Au2RuO5 (I4mm, #107)
functional: PBEsol+DMFT
largest lasting moment of a d shell in the paramagnet: 0.000 μB
largest instantaneous moment of a d shell: 1.514 μB
mass enhancement of the quasiparticles: 1.008

C6H14Se5 (C2, #5), at 3 GPa
functional: r2SCAN+D3(BJ)
electron effective mass: 0.88 electron masses

ordered GaSe0.75S0.25 (Pm, #6)
functional: HSE06+D3
density: 4.659 g/cm³
mean distance to the nearest neighbour: 2.411 Å

Al5CoMn4 (P4/mmm, #123), -0.5% biaxial strain in the (001) plane
functional: PBEsol+DMFT
largest lasting moment of a d shell in the paramagnet: 2.548 μB
largest instantaneous moment of a d shell: 2.958 μB

Cu2Co5Ru (P-6m2, #187), +3.38% shear strain between [11-20] and [0001]
functional: MACE-MPA-0 (machine-learned potential)
energy relative to the unstrained cell: 2.712 meV/atom
shear stress: 2.161 GPa

MgTlSbBr6 (P312, #149)
functional: PET-OMAD-S (machine-learned potential)
remark: without LO-TO splitting
highest zone-center phonon: 238 cm⁻¹

Bi2Sb4O8BrCl (I4/mmm)
functional: SevenNet-l3i5 (machine-learned potential)
elastic constant C44: 9.05 GPa
Poisson's ratio (Hill average): 0.309
longitudinal speed of sound in a polycrystal: 3.492 km/s
transverse speed of sound in a polycrystal: 1.836 km/s
elastic Debye temperature: 237.8 K

AuRb5O2Se (P4/mmm, #123)
functional: DFT (PBEsol)
volume: 31.7 Å³ per atom

FeIr2Zn (R-3m), spins up-up-down-down
functional: HSE12s
largest spin moment on one atom: 3.653 μB

MnLa2KO5 (Immm, #71), spins 120° spiral
functional: HSE06 hybrid DFT
largest spin moment on one atom: 3.302 μB
energy relative to the parallel start: -31.41 meV per Mn atom

Ge3Se2S (Amm2, #38), +0.8% biaxial strain in the (001) plane
functional: vdW-DF-C09
density of states within about 0.2 eV of the Fermi level: 0.072 states/eV per atom

Al4NiPt2Ru (Cmmm, #65)
functional: DFT (PBEsol)
volume: 13.4 Å³ per atom

InAl5NAs5 (Pmm2)
functional: SevenNet-l3i5+D3(BJ) (machine-learned potential)
elastic Debye temperature: 316.3 K

Co2ZrSb2 (P-3m1, #164), at 6 GPa
functional: HSE06 hybrid DFT
density of states within about 0.2 eV of the Fermi level: 0.318 states/eV per atom

Sb4N6O (Pnnm, #58)
functional: LAK
calculated smallest direct gap: 1.783 eV

C10H16N2O3Se4 (C2/c, #15)
functional: r2SCAN+D3(BJ)
volume: 11.1 Å³ per atom

Pb3Mg2S3Se2 (R-3m, #166)
functional: r2SCAN+SOC
volume: 23.9 Å³ per atom

MoTa5Si8 (Amm2, #38)
functional: PET-OMAD-S (machine-learned potential)
formation energy: -0.44 eV per atom

Sc2SbS (R-3m, #166), on the lattice of Sc2BiS
functional: r2SCAN meta-GGA
elastic constant C13: 50.21 GPa
elastic constant C33: 134.3 GPa
elastic constant C44: 61.37 GPa
Poisson's ratio (Hill average): 0.225
longitudinal speed of sound in a polycrystal: 5.490 km/s
transverse speed of sound in a polycrystal: 3.270 km/s

Cu2InNiF8 (Cmmm)
functional: DFT-LDA
remark: doubtful: it includes the strain energy of another functional's geometry
formation energy: -1.96 eV per atom

ordered Sn0.25Si0.75O2 (C2, #5), +4.5% biaxial strain in the (001) plane
functional: DFT (PBEsol)
remark: doubtful: the cells may differ in a second way, such as a distortion that only some of them made, so their differences needn't come from the stated change
lowest optical phonon at the zone centre (negative if imaginary): 37.37 cm⁻¹

In5BSb6 (C222)
functional: r2SCAN meta-GGA
density: 5.727 g/cm³
mean distance to the nearest neighbour: 2.628 Å
lattice constant a: 6.335 Å
lattice constant b: 18.97 Å
lattice constant c: 6.348 Å
mean distance from the B site to its 4 nearest neighbours: 2.358 Å

BaCa2Sn (Cmcm)
functional: r2SCAN+D3(BJ)-ATM+SOC
volume: 39.1 Å³ per atom

IrCr8 (I4/mmm, #139), +3% uniaxial strain along [001]
functional: PET-OMat-S (machine-learned potential)
volume: 12.2 Å³ per atom